Calculated properties

According to LAK + defect scattering theory, a Si vacancy (V$_{Si}$) in palladium silicide (Pd$_{2}$Si) (#189) (the 2c Si site) (remark: not checked against measurements; the crystal distorts easily, so it may depend on the cell; a host atom left its site as it relaxed; may depend on the cell's size) has a direction-averaged residual resistivity per atomic percent in the dilute limit of 44.2 μΩ cm per at.%.
According to RPBE, the asymmetric 45.0° grain boundary (4 -4 1)/(-1 -14 10) (Σ99) in L12 Al3Sc (remark: not checked against measurements) has a grain-boundary energy γ$_{GB}$ of 1.03 J/m².
According to r2SCAN+rVV10, yttrium-doped Hf$_{0.5}$Zr$_{0.5}$O$_{2}$, antipolar orthorhombic phase (Pbca), 6.25% of cation sites doped, 1.56% of oxygen sites vacant as compensation (clamped to the polar phase's (111) plane at -2% biaxial strain, in its own lowest orientation, one quasi-random Hf15Zr15Y2O63 cell) has an Y effective coordination number of 6.4, a mean bond length of yttrium atoms of 2.236 Å, a Hf effective coordination number of 6.8, a mean bond length of hafnium atoms of 2.119 Å, a Zr effective coordination number of 6.7 and a mean bond length of zirconium atoms of 2.132 Å.
At the r2SCAN+rVV10 level, a single Ir adatom on α-cristobalite SiO2(101) with 4.9 Cl per nm² (unreacted with the surface) (remark: this method missed its lab check; rests on an intact structure that is metastable against reacting with the surface) shows an E$_{bind}$ vs. free atom (> 0 if bound) of 1.60 eV.